Calculated properties

formula & symmetry & case & functional & remark & result \\
\hline
GaCl3 & P21/c & (100) surface & r²SCAN+rVV10 & about 0.5 eV more on a face of like energy & semi-local DFT electron affinity (EA) 3.48 eV; semilocal ionisation potential IP = E$_{vac}$ − E$_{V}$ 7.90 eV \\
double perovskite Ba$_{2}$NiMoO$_{6}$ & - & - & r²SCAN+U & - & calculated E$_{g}$^dir 2.83 eV \\
triclinic MnGa$_{2}$ & No. 2 & - & DFT (r2SCAN) & - & G 26 GPa; Young's modulus of elasticity 71 GPa \\
tetragonal FePt$_{2}$Cu & No. 123 & - & DFT (r2SCAN) & - & volume per atom 14 Å3/atom \\
PbZn26Te27 & F-43m & - & r²SCAN+rVV10 & - & E$_{form}$ -0.5 eV/atom \\
In2GaAlAs4 & R3m & (11-20) surface & r²SCAN+rVV10 & - & VBM depth below vacuum 5.3 eV \\
orthorhombic BaCuSi & No. 62 & - & DFT (r2SCAN) & - & volume per atom 26 Å3/atom \\
hexagonal YNb$_{3}$O$_{6}$ & No. 189 & - & DFT (r2SCAN) & - & G 102 GPa; Young's modulus of elasticity 256 GPa \\
LiSr3AlAs2Se2 & P2/m & neutral Se vacancy & r²SCAN+rVV10 & - & ΔM$_{tot}$ per vacancy 0.00 μ_B \\
rhombohedral Al$_{5}$GeP$_{4}$ & No. 160 & - & DFT (PBEsol) & - & E$_{form}$ -0.4 eV/atom \\
rhombohedral Ge$_{2}$TeBr$_{2}$(0001) & No. 166 & - & r²SCAN+rVV10 & - & VBM depth below vacuum 6.0 eV \\
trigonal Sc$_{3}$HfC$_{2}$ & No. 156 & - & DFT (r2SCAN) & - & density 5.43 g/cc; energy above the lowest-energy combination of other phases -6 meV/atom; atomisation energy per atom 6.27 eV/atom; density of states at the Fermi energy 0.24 per eV per atom \\
triclinic Sc$_{9}$Bi$_{5}$O$_{5}$(001) & No. 2 & - & DFT (r2SCAN) & - & ΔE$_{ads}$ of undissociated H$_{2}$ at the r²SCAN level -0.16 eV \\
monoclinic PtZn$_{3}$(100) & No. 8 & - & DFT (r2SCAN) & - & surface energy per unit area 1.3 J/m2 \\
hexagonal Hf$_{2}$InB$_{2}$ & No. 187 & - & DFT (r2SCAN) & - & magnetization M 0.0 μ_B/atom \\
cubic ZrRe$_{24}$Ga$_{4}$ & No. 217 & - & DFT (r2SCAN) & - & E$_{form}$ 0.0 eV/atom \\